First-principles data

TlBaSe2 (I-42m) by r2SCAN+rVV10 => total magnetic moment per atom 0.0 μ_B/atom
Y2O3 (yttria) (Pbcn, #60) by r²SCAN => total magnetic moment per atom 0.0 μ_B/atom
Th2LiN3 (P-3m1, #164) by r²SCAN => formation energy from the elements -1.5 eV/atom
CsAsO3 (Cmc21) by r²SCAN => total magnetic moment per atom 0.0 μ_B/atom